Computed values

CCSD(T)//ωB97X-D3(BJ) predicts that the reaction SiCl3(O2CH)(g) + e⁻ → SiCl3⁺(g) + O2CH(g) + 2e⁻ (remark: not checked against measurements) has a thermochemical reaction threshold ΔE(0 K) of 13.04 eV.
DFT-r2SCAN gives Ge:Sn (Fd-3m, [Sn] = 8.1×10²⁰ cm⁻³, 1.85% of Ge sites) (regularly spaced neutral dopants, constrained to the pristine r2SCAN cell, no SO coupling, CBM assigned to the L point) (remark: not checked against measurements) an E_V(doped) − E_V(undoped) with the host cores aligned of 0.031 eV, a VBM spectral weight of 99 %, a Sn character at the top of the valence band of 3.2 %, a shift of the conduction band minimum on doping, referenced to the host atomic cores of 0.023 eV, a CBM spectral weight of 98 % and a Sn character of the CBM of 1.1 %.
DFT-PBEsol predicts that a random distribution of niobium vacancies in NbSi2 in P6222, #180 (5.8 defects per 100 lattice sites, i.e. 17% of the Nb sublattice) has a typical nearest-neighbor distance d(Nb–Nb) of 3.19 Å, a typical nearest-neighbor distance from Nb to Si of 2.59 Å and a typical nearest-neighbor distance d(Si–Si) of 2.54 Å.
PBEsol on rescaled r2SCAN geometries predicts that Cl_i in Pd in Fm-3m, #225 (most favorable site, Cl 6-fold coordinated to Pd, μ_Cl referenced to HCl consumed and H2 formed) (remark: not checked against measurements; run without spin, though r2SCAN would give the crystal moments) has an energy of solution ΔE_sol (ZPE not included) of 4.26 eV and an E_sol incl. r2SCAN ZPE of 4.27 eV.
r2SCAN+rVV10//PBE0-D3(BJ) gives the gas-phase reaction CH3CCN(CH3)CH3 → CH3N(CH3)CCCH2 + H (remark: not checked against measurements) a reaction enthalpy at 298 K of 335.0 kJ/mol.
rev-vdW-DF2//r2SCAN+rVV10 predicts that the reaction PCl2* → PCl* + Cl* (decomposition of an adsorbed fragment; the group's Cl moves to a surface Si atom that is two bonds from its site, and its P atom bonds to a surface Si atom that is two bonds from its site) at the two atoms of one dimer (Si-PCl2 and Si-Cl) on clean Si(001)-(2×1) apart from the reaction site (2.36 nm² surface cell) (remark: r2SCAN+rVV10 missed its lab check on barriers; a bare dimer is flat rather than buckled in some state) has an activation barrier of 0.18 eV and an E_a,rev of 0.87 eV.
r2SCAN+rVV10 predicts that one CH4 molecule in amorphous Si-O-C network in which 9% of the atoms are C and none are H (model stoichiometry Si42C10O64) (static, min.-energy site, 1 cell, d(center–nearest atom) = 3.15 Å in pristine glass, min. contact d(H···O) = 2.77 Å) (remark: the glass is a bond-switching model) has a net Bader charge on the molecule of 0.00 e, a longest intramolecular bond length of 1.094 Å, a maximum displacement magnitude among the glass matrix atoms of 0.08 Å and an energy cost of deforming the glass of 0.00 eV.
scalar-relativistic MP2 gives an isolated pair of neutral P and Y atoms (lowest electronic state found, spin-unrestricted) (remark: unlike r2SCAN's) a net number of unpaired electrons at 1.2 Å of 0.00, a net number of unpaired electrons at 1.3 Å of 0.00 and a net number of unpaired electrons at 1.5 Å of 0.00.